Computed values

formula & case & theory & remark & result \\
\hline
bare Ru(0001) & reaction HfCp(NMe2)3 → Hf(C5H5)(NMe2)2* + NMe2* (HfCp(NMe2)3 = (cyclopentadienyl)tris(dimethylamido)hafnium) at a full inhibitor layer of benzenethiol (bound by PhSH → C6H5* + S* + ½ H2; 1.9 per nm²), 1.57 nm² cell & optB88-vdW//r2SCAN+rVV10 & not checked against measurements; from a constrained structure, not a true saddle; the inhibitors move aside, over an unknown barrier & transition-state energy (relative to the separated reactants) 0.68 eV; activation barrier (from the adsorbed state) 1.75 eV; shift of the transition-state energy by the inhibitor (inhibited less uninhibited surface, each at its best site) 2.39 eV \\
bare tungsten(110) & reaction MoO2Cl2 → MoCl* + O* + O* + Cl* (in which further bonds part too), 1.13 nm² of surface per supercell & optB88-vdW//r2SCAN+rVV10 & r2SCAN+rVV10 missed its lab check on barriers; a higher saddle may lie on the way; a lower path may exist; other bonds change too & transition-state energy (relative to the separated reactants) -4.29 eV; largest barrier from a minimum on the path itself 0.25 eV \\
OH-terminated amorphous SiO2 (4.1 OH nm⁻²) & reaction O-H* + AlMe2(OiPr) → O-AlMe(OiPr)* + CH4 (AlMe2(OiPr) = isopropoxodimethylaluminium) at a full inhibitor layer of bis(dimethylamino)dimethylsilane (bound by SiMe2(NMe2)2 + H* → SiC4H12N* + C2H7N; 2.1 per nm²), 1.45 nm² of surface per supercell & optB88-vdW//r2SCAN+rVV10 & not checked against measurements; one patch of a glass that a learned potential made; the slab has a lower form & transition-state energy (relative to the separated reactants) -0.26 eV; activation barrier (from the adsorbed state) 1.20 eV; shift of the transition-state energy by the inhibitor (inhibited less uninhibited surface, each at its best site) 0.88 eV; reaction energy (from the separated reactants to the adsorbed products) -1.87 eV; reaction energy (from the separated reactants to the separated products) -1.88 eV \\
a-Si3N4 surface bearing 4.3 NH2 groups and 4.3 NH groups per nm² & reaction N-H* + HfCpCl3 → N-Hf(C5H5)Cl2* + HCl (HfCpCl3 = trichloro(cyclopentadienyl)hafnium) at a full inhibitor layer of acetylacetone (enol) (bound by Hacac + NH2* → C5H7O2* + NH3; 3.4 per nm²), 1.16 nm² of surface per supercell & HSE06-D3(BJ)//r2SCAN+rVV10 & not checked against measurements; from a constrained structure, not a true saddle; its edge-sharing tetrahedra may be unusually reactive; one patch of a glass that a learned potential made; the slab has a lower form & transition-state energy (relative to the separated reactants) 5.07 eV; activation barrier (from the adsorbed state) 6.24 eV; shift of the transition-state energy by the inhibitor (inhibited less uninhibited surface, each at its best site) 5.95 eV \\
OH-terminated amorphous HfO2 (6.7 OH nm⁻²) & reaction HfCl4 → HfCl3* + Cl* at a full inhibitor layer of butanethiol (bound by BuSH + OH* → C4H9S* + H2O; 3.3 per nm²), less one molecule per cell,, 1.19 nm² of surface per supercell & r2SCAN+rVV10 & not checked against measurements; one patch of a glass that a learned potential made & transition-state energy (relative to the separated reactants) -1.06 eV; activation barrier (from the adsorbed state) 0.65 eV; shift of the transition-state energy by the inhibitor (inhibited less uninhibited surface, each at its best site) 1.21 eV; reaction energy (from the separated reactants to the adsorbed products) -1.33 eV \\
OH-terminated amorphous Al2O3 (7.2 OH nm⁻²) & reaction [C5H5N]* + MoO2Cl2 → [C5H5N]·MoO2Cl2 at a full inhibitor layer of pyridine (bound by pyridine → pyridine*; 0.9 per nm²), 1.11 nm² of surface per supercell & ωB97M-V//r2SCAN+rVV10 & not checked against measurements; one patch of a glass that a learned potential made; the slab has a lower form & transition-state energy (relative to the separated reactants) -0.06 eV; activation barrier (from the adsorbed state) 1.77 eV; reaction energy (from the separated reactants to the adsorbed products) -0.51 eV; reaction energy (from the separated reactants to the separated products) 0.64 eV \\